Computed values

Compound & Space group & Case & Method & Remark & Result \\
\hline
MgZnSn$_{2}$O$_{6}$ & R3, no. 146 & +2% biaxial strain in the (11-20) plane & DFT (PBE) & - & strain energy E$_{s}$ 6.144 meV per atom; mean in-plane stress σ$_{∥}$ (positive = tensile) 4.239 GPa \\
Zn2SSe & P-4m2 & +2.4% uniaxial strain along [001], other dimensions held & PET-OMat-S (machine-learned potential) & - & strain energy E$_{s}$ 3.316 meV per atom; uniaxial stress (tension positive) 2.014 GPa \\
alpha-beryllium dichloride & - & -2% biaxial strain in the (100) plane & r2SCAN+D3(BJ) & - & strain energy E$_{s}$ 2.719 meV per atom; mean in-plane stress σ$_{∥}$ (positive = tensile) -1.020 GPa \\
delta-tungsten mononitride & P-6m2, no. 187 & -1% uniaxial strain along [1-100] & PET-OMat-S (machine-learned potential) & - & strain energy E$_{s}$ 1.408 meV per atom; uniaxial stress (tension positive) -4.719 GPa \\
BaTiO$_{2}$S & Pmm2, no. 25 & -0.8% biaxial strain in the (010) plane & DFT (PBEsol) & - & strain energy E$_{s}$ 1.430 meV per atom; mean in-plane stress σ$_{∥}$ (positive = tensile) -1.560 GPa \\
karelianite (divanadium trioxide) & - & -1.2% uniaxial strain along [0001] & MACE-MPA-0 (machine-learned potential) & doubtful: it relaxed to a cell whose proportions differ from the given one's by over 8% & strain energy E$_{s}$ 0.719 meV per atom; uniaxial stress (tension positive) -1.783 GPa \\
BaLaCuBO5 & P4bm & +4.5% shear strain between [001] and [100] & PET-OMat-S (machine-learned potential) & - & strain energy E$_{s}$ 3.308 meV per atom; shear stress σ$_{s}$ 1.755 GPa \\
lead monoselenide (PbSe) & - & two-dimensional structure, -0.5% uniaxial strain in its plane, at right angles to a shortest lattice vector & rVV10 & - & strain energy E$_{s}$ 0.159 meV per atom; 2D uniaxial stress σ (positive in tension) -0.168 N/m \\
wurtzite InP & P63mc & +4.5% uniaxial strain along [0001] & DFT (PBEsol) & - & strain energy E$_{s}$ 17.20 meV per atom; uniaxial stress (tension positive) 5.020 GPa \\
cadmium dichloride (CdCl$_{2}$) & R-3m, no. 166 & +2% biaxial strain in the (0001) plane, other dimensions held & DFT-LDA & - & strain energy E$_{s}$ 4.877 meV per atom; mean in-plane stress σ$_{∥}$ (positive = tensile) 1.600 GPa \\
Ga$_{5}$P$_{4}$As & R3m, no. 160 & +3% shear strain between [0001] and [1-100] & GFN1-xTB (tight binding) & - & strain energy E$_{s}$ 2.069 meV per atom; shear stress σ$_{s}$ 0.960 GPa \\
Hf$_{6}$CN$_{3}$ & Pm, no. 6 & +1.5% biaxial strain in the (100) plane, other dimensions held & PET-OMAD-S (machine-learned potential) & - & strain energy E$_{s}$ 8.858 meV per atom; mean in-plane stress σ$_{∥}$ (positive = tensile) 6.585 GPa \\
SnSi$_{6}$C$_{7}$ & R3m, no. 160 & +2.4% uniaxial strain along [0001] & DFT (PBEsol) & - & strain energy E$_{s}$ 9.426 meV per atom; uniaxial stress (tension positive) 11.28 GPa \\
In$_{2}$AlSb$_{3}$ & I-4m2, no. 119 & +0.5% biaxial strain in the (001) plane & PET-OMat-S (machine-learned potential) & - & strain energy E$_{s}$ 0.282 meV per atom; mean in-plane stress σ$_{∥}$ (positive = tensile) 0.262 GPa \\
lanthanum yttriate (LaYO$_{3}$) & P3m1, no. 156 & +4.5% biaxial strain in the (10-10) plane & r2SCAN meta-GGA & - & strain energy E$_{s}$ 15.15 meV per atom; mean in-plane stress σ$_{∥}$ (positive = tensile) 3.607 GPa \\
elpasolite cesium sodium indium chloride & - & +1.6% biaxial strain in the (001) plane, other dimensions held & DFT (PBEsol) & - & strain energy E$_{s}$ 1.893 meV per atom; mean in-plane stress σ$_{∥}$ (positive = tensile) 0.761 GPa \\